Calculated properties

Calculations on OH⁻-mediated Si–O bond scission in aqueous SiF3-OAl(OH)2(H2O) (a molecular model of aluminum silicate) (3 additional explicit water molecules, 1 M etchant, associative mechanism) with LC-ωPBE-D3(BJ)/SMD//B3LYP-D4 (remark: this method missed its lab check; includes the metal's uptake of water; the metal may hold too few waters; forms with a further bridge, which can be much lower, were left out) yield a Gibbs energy of the reactant complex relative to the separated reactants (25 °C) of -67.7 kJ/mol, a Gibbs energy of the first transition state relative to the separated reactants (Si-O forms, 25 °C) of -52.1 kJ/mol, a Gibbs energy of the first intermediate relative to the separated reactants (adduct, 25 °C) of -61.3 kJ/mol, a Gibbs energy of the second transition state relative to the separated reactants (2 H transfers, 25 °C) of -49.6 kJ/mol, a Gibbs energy of the second intermediate relative to the separated reactants (adduct, 25 °C) of -69.2 kJ/mol and a Gibbs energy of the third transition state relative to the separated reactants (H transfer, 25 °C) of -61.2 kJ/mol.
Calculations on the aqueous cleavage of the Zr-O bond of Zr(OH)3-OZr(OH)3 (a cluster model of ZrO2) by HF2⁻ (6 further explicit waters, etchant at 1 mol/L, a path on which the metal first binds the new group) with PBE0-D3(BJ)/SMD//B3LYP-D4 (remark: this method missed its lab check; includes the metal's uptake of water; the metal may hold too few waters; forms with a further bridge, which can be much lower, were left out) yield a Gibbs energy of the reactant complex relative to the separated reactants (25 °C) of -75.6 kJ/mol, a Gibbs energy of the first transition state relative to the separated reactants (Zr-F forms, 25 °C) of -38.5 kJ/mol, a Gibbs energy of the first intermediate relative to the separated reactants (with the bond whole and a new group other than water on the metal, 25 °C) of -102.5 kJ/mol, a Gibbs energy of the second transition state relative to the separated reactants (Zr-F forms, 25 °C) of -67.5 kJ/mol, a Gibbs energy of the second intermediate relative to the separated reactants (with the bond whole and a new group other than water on the metal, 25 °C) of -124.9 kJ/mol and a Gibbs energy of the third transition state relative to the separated reactants (Zr-O forms and Zr-O breaks, 25 °C) of -68.6 kJ/mol.
With ωB97M-V/SMD//B3LYP-D4, we obtain for the aqueous cleavage of the Si-N bond of Si(OH)2F-NHSiH3 (a cluster model of silicon nitride) by HO2⁻ (keeping its O-O bond) (3 further explicit waters, etchant at 1 mol/L, associative path) (remark: this method missed its lab check) a Gibbs energy of the reactant complex relative to the separated reactants (25 °C) of -20.8 kJ/mol, a Gibbs energy of the first transition state relative to the separated reactants (Si-O forms, 25 °C) of 5.6 kJ/mol, a Gibbs energy of the first intermediate relative to the separated reactants (adduct, 25 °C) of -20.8 kJ/mol, a Gibbs energy of the second intermediate relative to the separated reactants (adduct, 25 °C) of 9.8 kJ/mol, a Gibbs energy of the third transition state relative to the separated reactants (Si-N breaks, 25 °C) of 17.0 kJ/mol and a Gibbs energy of the product complex relative to the separated reactants (25 °C) of -42.7 kJ/mol.
Calculations on the aqueous-phase reaction of HF with SiH(SiH3)2-SiH3 (Si cluster model) that breaks the Si-Si bond (reactants plus 2 explicit H2O, etchant conc. 1 M, direct non-adduct route) with PBE0-D3(BJ)/SMD//B3LYP-D4 (remark: this method missed its lab check) yield a Gibbs energy of the reactant complex relative to the separated reactants (25 °C) of 31.2 kJ/mol, a Gibbs energy of the transition state relative to the separated reactants (Si-F forms, Si-Si breaks and 3 H transfers, 25 °C) of 137.8 kJ/mol and a Gibbs energy of the product complex relative to the separated reactants (25 °C) of -8.9 kJ/mol.
Calculations on the aqueous cleavage of the Ga-O bond of Ga(OH)2(H2O)-OZn(OH)(H2O)2 (a cluster model of an oxide of In, Ga, Zn or Sn, such as IGZO or ITO) by HF with H3O⁺ (3 further explicit waters, etchant at 1 mol/L, its parts already together, a path on which the metal first binds the new group) with r²SCAN-D4/SMD//B3LYP-D4 (remark: this method missed its lab check; includes the metal's uptake of water; the metal may hold too few waters; forms with a further bridge, which can be much lower, were left out) yield a Gibbs energy of the reactant complex relative to the separated reactants (25 °C) of -81.2 kJ/mol, a Gibbs energy of the first transition state relative to the separated reactants (Ga-F forms, 25 °C) of -54.8 kJ/mol and a Gibbs energy of the second transition state relative to the separated reactants (Ga-O breaks and 2 H transfers, 25 °C) of -59.9 kJ/mol.
Calculations on the aqueous cleavage of the Si-Si bond of Si(OH)3-Si(GeH3)3 (a cluster model of SiGe) by HF2⁻ (3 further explicit waters, etchant at 1 mol/L, associative path) with ωB97M-V/SMD//B3LYP-D4 (remark: this method missed its lab check) yield a Gibbs energy of the reactant complex relative to the separated reactants (25 °C) of 9.5 kJ/mol, a Gibbs energy of the first transition state relative to the separated reactants (Si-F forms, 25 °C) of 48.9 kJ/mol, a Gibbs energy of the first intermediate relative to the separated reactants (adduct, 25 °C) of 20.5 kJ/mol, a Gibbs energy of the second intermediate relative to the separated reactants (with the bond broken and a new group on the center, 25 °C) of 4.4 kJ/mol, a Gibbs energy of the third transition state relative to the separated reactants (2 H transfers, 25 °C) of 28.6 kJ/mol and a Gibbs energy of the product complex relative to the separated reactants (25 °C) of -94.1 kJ/mol.
With DLPNO-CCSD(T)/CBS//B3LYP-D4 plus ωB97M-V/SMD solvation, we obtain for hydrolysis of the Si–N bond in the silicon nitride cluster model SiF3-NHSiH3 by water in aqueous solution (associative mechanism, in pure water, 2 extra water molecules treated explicitly) (remark: this method missed its lab check) a Gibbs energy of the reactant complex relative to the separated reactants (25 °C) of 24.6 kJ/mol, a Gibbs energy of the first transition state relative to the separated reactants (Si-O forms, 25 °C) of 28.3 kJ/mol, a Gibbs energy of the first intermediate relative to the separated reactants (adduct, 25 °C) of 16.5 kJ/mol, a Gibbs energy of the second transition state relative to the separated reactants (Si-O forms, 25 °C) of 53.0 kJ/mol, a Gibbs energy of the second intermediate relative to the separated reactants (adduct, 25 °C) of 53.7 kJ/mol and a Gibbs energy of the third transition state relative to the separated reactants (Si-O breaks and H transfer, 25 °C) of 52.4 kJ/mol.
With LC-ωPBE-D3(BJ)/SMD//B3LYP-D4, we obtain for Sn–O bond cleavage in Sn(OH)3-OSn(OH)3 (a cluster model of SnO2) by H3PO4 in aqueous solution (microsolvated by 6 extra waters, 1 mol/L etchant, metal binds the entering ligand first) (remark: this method missed its lab check; includes the metal's uptake of water; the metal may hold too few waters; forms with a further bridge, which can be much lower, were left out) a Gibbs energy of the reactant complex relative to the separated reactants (25 °C) of -124.7 kJ/mol, a Gibbs energy of the first transition state relative to the separated reactants (Sn-O forms, 25 °C) of -74.1 kJ/mol, a Gibbs energy of the intermediate relative to the separated reactants (with the bond whole and a new group other than water on the metal, 25 °C) of -130.0 kJ/mol, a Gibbs energy of the second transition state relative to the separated reactants (Sn-O forms and Sn-O breaks, 25 °C) of -59.8 kJ/mol and a Gibbs energy of the product complex relative to the separated reactants (25 °C) of -107.1 kJ/mol.
Calculations on the aqueous cleavage of the Si-O bond of Si(OH)2-O in the ring Si(OH)2O(SiH2O)2 (a cluster model of strained SiO2) by F⁻ with NH4⁺ (3 further explicit waters, etchant at 1 mol/L, its parts already together, associative path) with LC-ωPBE-D3(BJ)/SMD//B3LYP-D4 (remark: this method missed its lab check) yield a Gibbs energy of the reactant complex relative to the separated reactants (25 °C) of 16.8 kJ/mol, a Gibbs energy of the first transition state relative to the separated reactants (Si-F forms, 25 °C) of 38.8 kJ/mol, a Gibbs energy of the intermediate relative to the separated reactants (adduct, 25 °C) of 23.7 kJ/mol, a Gibbs energy of the second transition state relative to the separated reactants (Si-O breaks, 25 °C) of 54.0 kJ/mol and a Gibbs energy of the product complex relative to the separated reactants (25 °C) of 19.4 kJ/mol.
With ωB97M-V/C-PCM//B3LYP-D4, we obtain for the aqueous cleavage of the Si-O bond of Si(OSiH3)2(OH)-OH (a cluster model of SiO2) by acid hydrolysis with H3O⁺ (3 further explicit waters, etchant at 1 mol/L, associative path) (remark: this method missed its lab check; probably too high, as the hydronium must stay beside the bond) a Gibbs energy of the reactant complex relative to the separated reactants (25 °C) of 37.0 kJ/mol, a Gibbs energy of the first transition state relative to the separated reactants (Si-O forms, 25 °C) of 71.1 kJ/mol, a Gibbs energy of the intermediate relative to the separated reactants (adduct, 25 °C) of 68.9 kJ/mol, a Gibbs energy of the second transition state relative to the separated reactants (Si-O breaks, 25 °C) of 69.5 kJ/mol and a Gibbs energy of the product complex relative to the separated reactants (25 °C) of 40.4 kJ/mol.
Calculations on Al–O bond cleavage in AlCl2(H2O)-OAl(OH)2(H2O) (a cluster model of Al2O3) by HCl in aqueous solution (with 3 extra waters treated explicitly, 1 mol L⁻¹ preassembled etchant, metal first coordinates the incoming group) with ωB97M-V/SMD//B3LYP-D4 (remark: this method missed its lab check; includes the metal's uptake of water; the metal may hold too few waters; forms with a further bridge, which can be much lower, were left out) yield a Gibbs energy of the reactant complex relative to the separated reactants (25 °C) of -52.2 kJ/mol, a Gibbs energy of the first transition state relative to the separated reactants (Al-Cl forms and H transfer, 25 °C) of -24.9 kJ/mol, a Gibbs energy of the intermediate relative to the separated reactants (with the bond whole and a new group other than water on the metal, 25 °C) of -34.5 kJ/mol, a Gibbs energy of the second transition state relative to the separated reactants (Al-O breaks, 25 °C) of 8.8 kJ/mol and a Gibbs energy of the product complex relative to the separated reactants (25 °C) of -15.6 kJ/mol.
Calculations on cleavage of the Zr–O bond of ZrF3–OSi(OH)3, a molecular model of zirconium silicate, by HF together with H3O⁺ in water (with 3 extra waters treated explicitly, 1 mol L⁻¹ preassembled etchant, metal first coordinates the incoming group) with ωB97M-V/SMD//B3LYP-D4 (remark: this method missed its lab check; includes the metal's uptake of water; the metal may hold too few waters; forms with a further bridge, which can be much lower, were left out) yield a Gibbs energy of the reactant complex relative to the separated reactants (25 °C) of -53.1 kJ/mol, a Gibbs energy of the first transition state relative to the separated reactants (Zr-F forms, 25 °C) of -26.3 kJ/mol, a Gibbs energy of the first intermediate relative to the separated reactants (with the bond whole and a new group other than water on the metal, 25 °C) of -27.6 kJ/mol, a Gibbs energy of the second intermediate relative to the separated reactants (with the bond whole and a new group other than water on the metal, 25 °C) of -69.5 kJ/mol, a Gibbs energy of the third transition state relative to the separated reactants (H transfer, 25 °C) of -62.3 kJ/mol and a Gibbs energy of the third intermediate relative to the separated reactants (with the bond whole and a new group other than water on the metal, 25 °C) of -67.7 kJ/mol.
With ωB97M-V/C-PCM//B3LYP-D4, we obtain for the aqueous cleavage of the Si-N bond of Si(NHSiH3)2(NH2)-NHSiH3 (a cluster model of silicon nitride) by HO2⁻ (keeping its O-O bond) (3 further explicit waters, etchant at 1 mol/L, associative path) (remark: this method missed its lab check) a Gibbs energy of the reactant complex relative to the separated reactants (25 °C) of 10.4 kJ/mol, a Gibbs energy of the first transition state relative to the separated reactants (Si-O forms, 25 °C) of 41.7 kJ/mol, a Gibbs energy of the first intermediate relative to the separated reactants (adduct, 25 °C) of 22.7 kJ/mol, a Gibbs energy of the second transition state relative to the separated reactants (H transfer, 25 °C) of 52.5 kJ/mol, a Gibbs energy of the second intermediate relative to the separated reactants (adduct, 25 °C) of 52.6 kJ/mol and a Gibbs energy of the third transition state relative to the separated reactants (Si-N breaks, 25 °C) of 57.1 kJ/mol.
With PBE0-D3(BJ)/SMD//B3LYP-D4, we obtain for the aqueous cleavage of the Ge-Si bond of GeH(OH)2-SiH3 (a cluster model of SiGe) by OH⁻ with N(CH3)4⁺ (3 further explicit waters, etchant at 1 mol/L, its parts already together, associative path) (remark: this method missed its lab check) a Gibbs energy of the reactant complex relative to the separated reactants (25 °C) of -0.3 kJ/mol, a Gibbs energy of the first transition state relative to the separated reactants (Ge-O forms and 2 H transfers, 25 °C) of 29.9 kJ/mol, a Gibbs energy of the first intermediate relative to the separated reactants (adduct, 25 °C) of 13.3 kJ/mol, a Gibbs energy of the second transition state relative to the separated reactants (Ge-Si breaks, 25 °C) of 72.6 kJ/mol, a Gibbs energy of the second intermediate relative to the separated reactants (with the bond broken and a new group on the center, 25 °C) of 66.3 kJ/mol and a Gibbs energy of the third transition state relative to the separated reactants (H transfer, 25 °C) of 67.5 kJ/mol.
With PBE0-D3(BJ)/SMD//B3LYP-D4, we obtain for the Si-O bond-breaking step in the wet etch of Si(CH3)(OH)2-OSi(OH)3 (cluster model of an organosilicate low-k dielectric) by aqueous OH⁻ with N(CH3)4⁺ (3 additional explicit water molecules, 1 M preassociated etchant, associative pathway) (remark: this method missed its lab check) a Gibbs energy of the reactant complex relative to the separated reactants (25 °C) of -36.9 kJ/mol, a Gibbs energy of the first transition state relative to the separated reactants (Si-O forms, 25 °C) of 29.4 kJ/mol, a Gibbs energy of the intermediate relative to the separated reactants (adduct, 25 °C) of 16.5 kJ/mol, a Gibbs energy of the second transition state relative to the separated reactants (Si-O breaks, 25 °C) of 40.0 kJ/mol and a Gibbs energy of the product complex relative to the separated reactants (25 °C) of -22.9 kJ/mol.
With ωB97M-V/C-PCM//B3LYP-D4, we obtain for the aqueous-phase hydrolysis of the Si-O linkage by water in the Si(OH)2F-OSiH3 cluster representing SiO2 (associative mechanism, in pure water, 4 extra water molecules treated explicitly) (remark: this method missed its lab check) a Gibbs energy of the reactant complex relative to the separated reactants (25 °C) of 10.6 kJ/mol, a Gibbs energy of the first transition state relative to the separated reactants (Si-O forms, 25 °C) of 45.7 kJ/mol, a Gibbs energy of the first intermediate relative to the separated reactants (adduct, 25 °C) of 37.2 kJ/mol, a Gibbs energy of the second intermediate relative to the separated reactants (adduct, 25 °C) of 58.1 kJ/mol, a Gibbs energy of the third transition state relative to the separated reactants (H transfer, 25 °C) of 63.0 kJ/mol and a Gibbs energy of the third intermediate relative to the separated reactants (adduct, 25 °C) of 55.7 kJ/mol.
Calculations on the aqueous cleavage of the Si-O bond of Si(OH)3-OSn(OH)3 (a cluster model of a silicate of Sn) by OH⁻ (3 further explicit waters, etchant at 1 mol/L, associative path) with ωB97M-V/C-PCM//B3LYP-D4 (remark: this method missed its lab check; includes the metal's uptake of water; the metal may hold too few waters; forms with a further bridge, which can be much lower, were left out) yield a Gibbs energy of the reactant complex relative to the separated reactants (25 °C) of -115.3 kJ/mol, a Gibbs energy of the first transition state relative to the separated reactants (Si-O forms and H transfer, 25 °C) of -42.9 kJ/mol, a Gibbs energy of the intermediate relative to the separated reactants (adduct, 25 °C) of -67.7 kJ/mol, a Gibbs energy of the second transition state relative to the separated reactants (Si-O breaks, 25 °C) of -57.2 kJ/mol and a Gibbs energy of the product complex relative to the separated reactants (25 °C) of -105.1 kJ/mol.
With LC-ωPBE-D3(BJ)/SMD//B3LYP-D4, we obtain for Si–N bond cleavage in Si(CH3)2(NH2)-NHSiH3 (a cluster model of SiCN) by H3PO4 together with H3O⁺ in aqueous solution (3 additional explicit water molecules, 1 M preassociated etchant, associative pathway) (remark: this method missed its lab check) a Gibbs energy of the reactant complex relative to the separated reactants (25 °C) of -42.0 kJ/mol, a Gibbs energy of the first intermediate relative to the separated reactants (adduct, 25 °C) of -39.2 kJ/mol, a Gibbs energy of the second transition state relative to the separated reactants (H transfer, 25 °C) of -32.6 kJ/mol, a Gibbs energy of the second intermediate relative to the separated reactants (adduct, 25 °C) of -67.1 kJ/mol, a Gibbs energy of the third transition state relative to the separated reactants (Si-N breaks, 25 °C) of -55.8 kJ/mol and a Gibbs energy of the product complex relative to the separated reactants (25 °C) of -88.5 kJ/mol.
Calculations on the Si(GeH3)3-GeH3 + ClO⁻ reaction in aqueous solution (Si–Ge bond oxidation, SiGe cluster model) (3 extra explicit waters, c(etchant) = 1 mol/L, oxidation in one step) with LC-ωPBE-D3(BJ)/SMD//B3LYP-D4 (remark: this method missed its lab check) yield a Gibbs energy of the reactant complex relative to the separated reactants (25 °C) of 26.8 kJ/mol, a Gibbs energy of the transition state relative to the separated reactants (Si-O forms, Ge-O forms, Si-Ge breaks and O-Cl breaks, 25 °C) of 102.1 kJ/mol and a Gibbs energy of the product complex relative to the separated reactants (25 °C) of -347.2 kJ/mol.
Calculations on the Si-O bond-breaking step in wet etching of Ga silicate by aqueous H3PO4 (cluster model SiF3-OGa(OH)2(H2O)) (3 additional explicit water molecules, 1 M etchant, associative mechanism) with ωB97M-V/C-PCM//B3LYP-D4 (remark: this method missed its lab check; includes the metal's uptake of water; the metal may hold too few waters; forms with a further bridge, which can be much lower, were left out) yield a Gibbs energy of the reactant complex relative to the separated reactants (25 °C) of -30.9 kJ/mol, a Gibbs energy of the first transition state relative to the separated reactants (Si-O forms, 25 °C) of 8.5 kJ/mol, a Gibbs energy of the first intermediate relative to the separated reactants (adduct, 25 °C) of -17.5 kJ/mol, a Gibbs energy of the second transition state relative to the separated reactants (2 H transfers, 25 °C) of 16.9 kJ/mol, a Gibbs energy of the second intermediate relative to the separated reactants (adduct, 25 °C) of -7.4 kJ/mol and a Gibbs energy of the third transition state relative to the separated reactants (Si-O forms, 25 °C) of 7.5 kJ/mol.
Calculations on Si–O bond cleavage in Si(OSiH3)F2-OSiH3 (a cluster model of SiO2) by H3PO4 in aqueous solution (no extra explicit waters, [etchant] = 1 mol/L, by an associative mechanism) with ωB97M-V/C-PCM//B3LYP-D4 (remark: this method missed its lab check) yield a Gibbs energy of the reactant complex relative to the separated reactants (25 °C) of 26.3 kJ/mol, a Gibbs energy of the first transition state relative to the separated reactants (Si-O forms, 25 °C) of 42.8 kJ/mol, a Gibbs energy of the intermediate relative to the separated reactants (adduct, 25 °C) of 36.3 kJ/mol, a Gibbs energy of the second transition state relative to the separated reactants (Si-O breaks and H transfer, 25 °C) of 63.2 kJ/mol and a Gibbs energy of the product complex relative to the separated reactants (25 °C) of 44.2 kJ/mol.
With PBE0-D3(BJ)/SMD//B3LYP-D4, we obtain for the reaction of the F⁻ anion with WO2(OH)–OWO2OH (model compound for WO3) that cleaves the W–O linkage in water (microsolvated by 6 extra waters, 1 mol/L etchant, metal binds the entering ligand first) (remark: this method missed its lab check; includes the metal's uptake of water; the metal may hold too few waters; forms with a further bridge, which can be much lower, were left out) a Gibbs energy of the reactant complex relative to the separated reactants (25 °C) of -63.2 kJ/mol, a Gibbs energy of the first transition state relative to the separated reactants (W-F forms, 25 °C) of -43.7 kJ/mol, a Gibbs energy of the intermediate relative to the separated reactants (with the bond whole and a new group other than water on the metal, 25 °C) of -82.5 kJ/mol, a Gibbs energy of the second transition state relative to the separated reactants (W-O breaks, 25 °C) of -42.4 kJ/mol and a Gibbs energy of the product complex relative to the separated reactants (25 °C) of -71.3 kJ/mol.
With r²SCAN-D4/SMD//B3LYP-D4, we obtain for Si–H bond cleavage in Si(SiH3)3-H (Si cluster model) by H2O in aqueous solution (associative mechanism, in pure water, 4 extra water molecules treated explicitly) (remark: this method missed its lab check) a Gibbs energy of the reactant complex relative to the separated reactants (25 °C) of 25.2 kJ/mol, a Gibbs energy of the first transition state relative to the separated reactants (Si-O forms and 2 H transfers, 25 °C) of 107.6 kJ/mol, a Gibbs energy of the intermediate relative to the separated reactants (adduct, 25 °C) of 110.3 kJ/mol, a Gibbs energy of the second transition state relative to the separated reactants (Si-H breaks and 2 H transfers, 25 °C) of 111.1 kJ/mol and a Gibbs energy of the product complex relative to the separated reactants (25 °C) of -19.8 kJ/mol.
With PBE0-D3(BJ)/SMD//B3LYP-D4, we obtain for Ge–O bond cleavage in Ge(OH)-OGeOH (a cluster model of GeO) by H3PO4 in aqueous solution (3 additional explicit water molecules, 1 M etchant, associative mechanism) (remark: this method missed its lab check) a Gibbs energy of the reactant complex relative to the separated reactants (25 °C) of 7.3 kJ/mol, a Gibbs energy of the first intermediate relative to the separated reactants (adduct, 25 °C) of -23.1 kJ/mol, a Gibbs energy of the second intermediate relative to the separated reactants (adduct, 25 °C) of -22.7 kJ/mol and a Gibbs energy of the product complex relative to the separated reactants (25 °C) of -12.8 kJ/mol.
Calculations on the aqueous cleavage of the Si-Si bond of SiHF2-SiH3 (a cluster model of silicon) by HF with H3O⁺ (3 further explicit waters, etchant at 1 mol/L, its parts already together, associative path) with ωB97M-V/C-PCM//B3LYP-D4 (remark: this method missed its lab check) yield a Gibbs energy of the reactant complex relative to the separated reactants (25 °C) of 47.0 kJ/mol, a Gibbs energy of the first transition state relative to the separated reactants (Si-F forms, 25 °C) of 51.8 kJ/mol, a Gibbs energy of the intermediate relative to the separated reactants (adduct, 25 °C) of 59.7 kJ/mol, a Gibbs energy of the second transition state relative to the separated reactants (Si-Si breaks and H transfer, 25 °C) of 138.1 kJ/mol and a Gibbs energy of the product complex relative to the separated reactants (25 °C) of -76.9 kJ/mol.
Calculations on the aqueous cleavage of the Si-O bond of Si(C6H5)(OH)2-OSiH3 (a cluster model of a low-k film or a silane's monolayer) by HF (3 further explicit waters, etchant at 1 mol/L, associative path) with PBE0-D3(BJ)/SMD//B3LYP-D4 (remark: this method missed its lab check) yield a Gibbs energy of the reactant complex relative to the separated reactants (25 °C) of 5.9 kJ/mol, a Gibbs energy of the first transition state relative to the separated reactants (Si-F forms, 25 °C) of 54.5 kJ/mol, a Gibbs energy of the first intermediate relative to the separated reactants (adduct, 25 °C) of 46.4 kJ/mol, a Gibbs energy of the second intermediate relative to the separated reactants (adduct, 25 °C) of 42.0 kJ/mol, a Gibbs energy of the third transition state relative to the separated reactants (Si-O breaks, 25 °C) of 46.3 kJ/mol and a Gibbs energy of the product complex relative to the separated reactants (25 °C) of 6.1 kJ/mol.
Calculations on F⁻-assisted Ge–Si bond oxidation by H2O2 in water for the GeH(OH)2-SiH3 cluster model of SiGe (nonconcerted oxidation, 3 additional explicit H₂O, 1 M preformed etchant complex) with r²SCAN-D4/SMD//B3LYP-D4 (remark: this method missed its lab check) yield a Gibbs energy of the reactant complex relative to the separated reactants (25 °C) of 5.1 kJ/mol, a Gibbs energy of the first transition state relative to the separated reactants (Si-F forms, 25 °C) of 59.5 kJ/mol, a Gibbs energy of the first intermediate relative to the separated reactants (with the bond whole, 25 °C) of 11.4 kJ/mol, a Gibbs energy of the second intermediate relative to the separated reactants (with the bond broken and nothing in its place, 25 °C) of 22.1 kJ/mol, a Gibbs energy of the third intermediate relative to the separated reactants (with the bond broken and nothing in its place, 25 °C) of 1.9 kJ/mol and a Gibbs energy of the fourth intermediate relative to the separated reactants (with the bond broken and nothing in its place, 25 °C) of 32.4 kJ/mol.
With PBE0-D3(BJ)/SMD//B3LYP-D4, we obtain for the aqueous cleavage of the Si-O bond of Si(OH)3-OGe(OH)3 (a cluster model of SiGe's oxide) by F⁻ with NH4⁺ (3 additional explicit water molecules, 1 M preassociated etchant, associative pathway) (remark: this method missed its lab check) a Gibbs energy of the reactant complex relative to the separated reactants (25 °C) of -5.8 kJ/mol, a Gibbs energy of the first transition state relative to the separated reactants (Si-F forms, 25 °C) of 33.9 kJ/mol, a Gibbs energy of the intermediate relative to the separated reactants (adduct, 25 °C) of 10.8 kJ/mol, a Gibbs energy of the second transition state relative to the separated reactants (Si-O breaks, 25 °C) of 40.8 kJ/mol and a Gibbs energy of the product complex relative to the separated reactants (25 °C) of 6.6 kJ/mol.
Calculations on the reaction of the F⁻ anion with ScF2(H2O)–NHSc(OH)2(H2O) (model compound for ScN) that cleaves the Sc–N linkage in water (microsolvated by 3 extra waters, 1 mol/L etchant, metal binds the entering ligand first) with ωB97M-V/C-PCM//B3LYP-D4 (remark: this method missed its lab check; includes the metal's uptake of water; the metal may hold too few waters; forms with a further bridge, which can be much lower, were left out) yield a Gibbs energy of the reactant complex relative to the separated reactants (25 °C) of -105.8 kJ/mol, a Gibbs energy of the first transition state relative to the separated reactants (Sc-F forms, 25 °C) of -70.2 kJ/mol, a Gibbs energy of the intermediate relative to the separated reactants (with the bond whole and a new group other than water on the metal, 25 °C) of -131.3 kJ/mol, a Gibbs energy of the second transition state relative to the separated reactants (Sc-N breaks and H transfer, 25 °C) of -79.5 kJ/mol and a Gibbs energy of the product complex relative to the separated reactants (25 °C) of -199.8 kJ/mol.
Calculations on the aqueous Si(GeH3)(OH)2-GeH3 + OH⁻ reaction (Si–Ge cleavage, SiGe cluster model) (no extra explicit waters, [etchant] = 1 mol/L, by an associative mechanism) with ωB97M-V/SMD//B3LYP-D4 (remark: this method missed its lab check; with so few waters the separated reactants lie too high, so the etchant seems too reactive) yield a Gibbs energy of the reactant complex relative to the separated reactants (25 °C) of -55.1 kJ/mol, a Gibbs energy of the first transition state relative to the separated reactants (Si-O forms and H transfer, 25 °C) of -0.6 kJ/mol, a Gibbs energy of the first intermediate relative to the separated reactants (adduct, 25 °C) of -55.3 kJ/mol, a Gibbs energy of the second intermediate relative to the separated reactants (with the bond broken and a new group on the center, 25 °C) of -95.1 kJ/mol, a Gibbs energy of the third transition state relative to the separated reactants (H transfer, 25 °C) of -76.1 kJ/mol and a Gibbs energy of the product complex relative to the separated reactants (25 °C) of -138.9 kJ/mol.
Calculations on the aqueous cleavage of the B-O bond of B(OH)2-OSi(OH)3 (a cluster model of borosilicate glass) by HF2⁻ (2 further explicit waters, etchant at 1 mol/L, associative path) with LC-ωPBE-D3(BJ)/SMD//B3LYP-D4 (remark: this method missed its lab check) yield a Gibbs energy of the reactant complex relative to the separated reactants (25 °C) of 6.5 kJ/mol, a Gibbs energy of the first transition state relative to the separated reactants (B-F forms, 25 °C) of 49.8 kJ/mol, a Gibbs energy of the intermediate relative to the separated reactants (adduct, 25 °C) of 5.6 kJ/mol, a Gibbs energy of the second transition state relative to the separated reactants (B-O breaks and H transfer, 25 °C) of 43.8 kJ/mol and a Gibbs energy of the product complex relative to the separated reactants (25 °C) of -10.1 kJ/mol.
Calculations on the aqueous GaCl2(H2O)-NHGa(OH)2(H2O) + HF2⁻ reaction (Ga–N cleavage, GaN cluster model) (microsolvated by 3 extra waters, 1 mol/L etchant, metal binds the entering ligand first) with PBE0-D3(BJ)/SMD//B3LYP-D4 (remark: this method missed its lab check; includes the metal's uptake of water; the metal may hold too few waters; forms with a further bridge, which can be much lower, were left out) yield a Gibbs energy of the reactant complex relative to the separated reactants (25 °C) of -8.0 kJ/mol, a Gibbs energy of the first transition state relative to the separated reactants (Ga-F forms, 25 °C) of 20.4 kJ/mol, a Gibbs energy of the first intermediate relative to the separated reactants (with the bond whole and a new group other than water on the metal, 25 °C) of -5.9 kJ/mol, a Gibbs energy of the second transition state relative to the separated reactants (Ga-F forms and 2 H transfers, 25 °C) of 7.3 kJ/mol, a Gibbs energy of the second intermediate relative to the separated reactants (with the bond whole and a new group other than water on the metal, 25 °C) of -14.9 kJ/mol and a Gibbs energy of the third transition state relative to the separated reactants (Ga-N breaks, 25 °C) of 37.7 kJ/mol.